compound & symmetry & case & method & remark & electron affinity (EA) [eV] \\
\hline
Ti$_{2}$PdS$_{6}$ & P$\bar{1}$, #2 & 2D sheet, number of layers: 3 & optB88-vdW & - & 5.34 \\
CdSnSb$_{2}$ & - & (110) thin film, about 14 Å thick, with bismuth in place of the outermost antimony & DFT (PBEsol) & - & 4.25 \\
InAlO3 & - & (100) film, about 10 Å thick (on the ordered crystal's own axes), with S for the outermost O & DFT-LDA & - & 5.09 \\
NaAcPo2 & R-3m & (11-20) surface, 12.0 Å film & HSEsol & - & 2.90 \\
TeSe$_{2}$ & R$\bar{3}$m, #166 & 2D sheet, number of layers: 2 & HSE06+D3 & doubtful: the reference from which the result counts may be unsound & 5.07 \\
Cd2SnSiAs4 & I-4 & (100) surface, 12.0 Å film & r2SCAN meta-GGA & - & 4.00 \\
InGaTe$_{2}$ & - & point defect Zn$_{\mathrm{In}}$ in a sheet, 1 in every 9 substituted & HSE06 hybrid DFT & doubtful & 5.32 \\
CsYbI3 & Pnma & (001) surface, 8.3 Å film & HSE06 hybrid DFT & 4f levels left out & 1.85 \\
Li$_{2}$Ba$_{2}$ThS$_{5}$ (010) surface & C2/m, #12 & 8.4 Å thick & DFT (PBEsol) & - & 2.67 \\
TlCrVI6 & P312 & (11-20) surface, 10.6 Å film & HISS & - & 5.05 \\
RbAgF$_{2}$ (10$\bar{1}$0) surface & R$\bar{3}$m, #166 & 7.1 Å thick & TASK & - & 1.82 \\
TiSn$_{2}$S$_{6}$ & - & 2D sheet & DFT-LDA & - & 6.53 \\
HgSnS (010) surface & P2$_{1}$/m, #11 & 6.0 Å thick & DFT (PBEsol) & doubtful & 4.05 \\
PbCl$_{2}$ & - & (001) thin film, about 9 Å thick, with fluorine in place of the outermost chlorine & DFT (PBEsol) & - & 2.65 \\
BaLaNO (100) surface & Pca2$_{1}$, #29 & 11.1 Å thick & r2SCAN meta-GGA & - & 1.00 \\
CaWO$_{4}$ (010) surface & P2/c, #13 & 11.5 Å thick & MGGAC & - & 3.32 \\